Formula; Symmetry; Case; Theory; Remark; Result
hexagonal NiBaO3; P63mc; under biaxial strain of +2% in the (0001) plane; PBEsol; doubtful; "average high-frequency dielectric constant 6.156; isotropically averaged refractive index n(λ → ∞) 2.481"
tetragonal Ti2ZrN3; P4/mmm; -; PET-OMat-S (machine-learned potential); without LO-TO splitting; highest phonon wavenumber at q = 0 (without LO–TO splitting) 580 cm⁻¹
cubic InAgZr6; Pm-3; -; r²SCAN+SOC; -; E_form -0.17 eV/atom
trigonal TiTaN; P-3m1; -; r2SCAN; -; "near-Fermi-level density of states (DOS, window half-width ≈ 0.2 eV) 0.313 states/eV per atom; ħω_p (directional average) 3.764 eV; ab-plane unscreened plasma frequency 3.596 eV; ħω_p,c 4.079 eV; direction-averaged ρλ 17.43 10⁻¹⁶ Ω m²; basal-plane resistivity scaling figure of merit (ρ0λ) 17.46 10⁻¹⁶ Ω m²"
cubic CuGeSb; P213; -; PET-OMAD-S (machine-learned potential); without LO-TO splitting; highest phonon wavenumber at q = 0 (without LO–TO splitting) 214 cm⁻¹
rhombohedral Ga7P2As3Sb2; R3m; -; PBEsol; -; E_form -0.24 eV/atom
tetragonal Li3PSe4; I-42m; -; PBEsol; -; frequency of the lowest Γ-point optical mode (negative values denote imaginary frequencies) 42.17 cm⁻¹
rhombohedral ScCsTe2; R-3m; -; PBEsol; -; "c13 21.04 GPa; c33 65.66 GPa; c44 22.23 GPa; Poisson's ratio (Voigt–Reuss–Hill average) 0.256; speed of sound (longitudinal, polycrystalline) 3.309 km/s; aggregate shear-wave velocity VS 1.896 km/s"